RuRhPt$_4$Al$_6$ in I4/mmm, No. 139 | PBEsol | volume 14.0 Å³ per atom
Pb$_3$MoO$_6$ in R-3, No. 148, on the lattice of Ca3MoO6 | HSE06 | calculated band gap 1.86 eV
CuHg$_2$GaSe$_4$ in I-42m, No. 121 | PBEsol | energy of formation -0.32 eV per atom
Heusler MnPd2Ge in Fm-3m | MACE-MPA-0 (machine-learned potential) | lowest optical phonon at the zone centre (negative if imaginary) 104.7 cm⁻¹
ordered HgSe$_{0.4}$Te$_{0.6}$ in R3m, No. 160 | r²SCAN | volume 33.1 Å³ per atom
TiMo3S6Te2 in P3m1, +3% biaxial strain in the (0001) plane | r²SCAN+D3(BJ) | lattice constant a 3.394 Å | lattice constant c 25.13 Å | density 5.189 g/cm³ | mean distance to the nearest neighbour 2.493 Å | shortest distance from S to its first shell of neighbours 2.436 Å | longest distance from S to its first shell of neighbours 2.461 Å
Ca$_4$YScS$_6$ in C2/m, No. 12 | HSE06 | calculated band gap 0.00 eV
TaNi in P4/nmm, No. 129 | HSE06 | elastic constant C13 173.7 GPa | elastic constant C33 347.6 GPa | elastic constant C44 113.3 GPa | Poisson's ratio (Hill average) 0.315 | longitudinal speed of sound in a polycrystal 5.067 km/s | transverse speed of sound in a polycrystal 2.635 km/s